First-principles data

- Mo2SeS3 (P3m1): r2SCAN+D4 mean atomic volume 18.8 Å^3/atom
- Rb2ScAlGe2 (P-4m2, tetragonal), (001) facet: r²SCAN specific surface energy 0.09 J/m²